[r2SCAN meta-GGA] Ba₃LaB₂₄ (P4/mmm, No. 123): CIELAB lightness = 60, a* = -3, CIELAB b* = -2, C* = 4
[r²SCAN+U] K₂CuCoF₆ (P4/mmm, No. 123): CIELAB lightness = 30, a* = -15, CIELAB b* = 6, C* = 16
[r2SCAN meta-GGA] Mg₈Pd₂Zn (Cm, No. 8): CIELAB lightness = 90, a* = -1, CIELAB b* = 1, C* = 2
[r²SCAN+rVV10] Ca₂PtGa (R3m, No. 160): CIELAB lightness = 79, a* = 2, CIELAB b* = 16, C* = 16
[r2SCAN meta-GGA] Y₂NiSi₃ (Fmmm, No. 69): CIELAB lightness = 73, a* = 4, CIELAB b* = 3, C* = 5
[r2SCAN meta-GGA] BaRhZn₃ (C2/m, No. 12): CIELAB lightness = 80, a* = -1, CIELAB b* = 3, C* = 3
[r2SCAN meta-GGA] Zr2Co3Ni (R-3m): CIELAB lightness = 82, a* = 1, CIELAB b* = 2, C* = 3
[r2SCAN meta-GGA] VRhIrGa (I4̄m2, No. 119): CIELAB lightness = 81, a* = -1, CIELAB b* = -4, C* = 4
[r²SCAN+rVV10] ordered YTe₀.₇₅S₀.₂₅ (Cmmm, No. 65): CIELAB lightness = 65, a* = 5, CIELAB b* = 16, C* = 17
[r2SCAN meta-GGA] Th₃Tl₅ (Cmcm, No. 63): CIELAB lightness = 81, a* = -1, CIELAB b* = 4, C* = 4
[r2SCAN meta-GGA] Sc₂Co₃Si₄ (Cmce, No. 64): CIELAB lightness = 74, a* = 1, CIELAB b* = 3, C* = 3
[r2SCAN meta-GGA] Ca₃Cu₄Ga₂ (C2/m, No. 12): CIELAB lightness = 85, a* = -5, CIELAB b* = 5, C* = 7
[r2SCAN meta-GGA] HfNbMn₄ (F4̄3m, No. 216): CIELAB lightness = 79, a* = 1, CIELAB b* = 2, C* = 2
[r2SCAN meta-GGA] Ca₂Pt₄CuSi₃ (P4̄m2, No. 115): CIELAB lightness = 79, a* = -1, CIELAB b* = 8, C* = 8
[r2SCAN meta-GGA] Cu₂Ag₃Zn₇ (P2/m, No. 10): CIELAB lightness = 88, a* = 1, CIELAB b* = 1, C* = 2
[r2SCAN meta-GGA] NiIr₄Ga₅ (P4/mmm, No. 123): CIELAB lightness = 73, a* = 3, CIELAB b* = 3, C* = 4
[r2SCAN meta-GGA] HoIr (Pm3̄m, No. 221): CIELAB lightness = 80, a* = -1, CIELAB b* = 30, C* = 31
[r²SCAN+rVV10] La₃Pt₃Bi₄ (I4̄3d, No. 220): CIELAB lightness = 75, a* = 2, CIELAB b* = 5, C* = 6
[r2SCAN meta-GGA] AgInSn (P1, No. 1): CIELAB lightness = 90, a* = -1, CIELAB b* = 0.00, C* = 1
[r2SCAN meta-GGA] SrMg2ZnSi (I4mm): CIELAB lightness = 81, a* = 0.00, CIELAB b* = 7, C* = 7
[r2SCAN meta-GGA] MgAg₆In₂ (P4₂/mnm, No. 136): CIELAB lightness = 88, a* = 1, CIELAB b* = 0.00, C* = 1
[r2SCAN meta-GGA] Y₂Ni₄Sn₃ (Cmce, No. 64): CIELAB lightness = 74, a* = 2, CIELAB b* = 2, C* = 3
[r2SCAN meta-GGA] CuNiRhS₄ (Imma, No. 74): CIELAB lightness = 70, a* = 1, CIELAB b* = -7, C* = 7
[r2SCAN meta-GGA] IrPdZnAl (P4mm, No. 99): CIELAB lightness = 77, a* = 0.00, CIELAB b* = 8, C* = 8
[r2SCAN meta-GGA] HfTaCr (Imma, No. 74): CIELAB lightness = 83, a* = -2, CIELAB b* = 5, C* = 5
[r2SCAN meta-GGA] Ca₂AuGa₇ (P4̄m2, No. 115): CIELAB lightness = 82, a* = -1, CIELAB b* = -2, C* = 2
[r2SCAN meta-GGA] Hf4ZrCu (P4/mmm): CIELAB lightness = 79, a* = 4, CIELAB b* = 4, C* = 5
[r2SCAN meta-GGA] BaLa₂Ag₃ (P4/mmm, No. 123): CIELAB lightness = 74, a* = 3, CIELAB b* = 6, C* = 6
[r2SCAN meta-GGA] Zr₂TiNbO (P4/mmm, No. 123): CIELAB lightness = 81, a* = -2, CIELAB b* = 6, C* = 6
[r2SCAN meta-GGA] Sc₄AgAl₃ (Pmmm, No. 47): CIELAB lightness = 79, a* = 0.00, CIELAB b* = 3, C* = 3
[r2SCAN meta-GGA] ScZr₂Zn₅ (I4/mmm, No. 139): CIELAB lightness = 77, a* = -4, CIELAB b* = 0.00, C* = 4
[r2SCAN meta-GGA] V2N (Pbcn): CIELAB lightness = 81, a* = 0.00, CIELAB b* = 2, C* = 2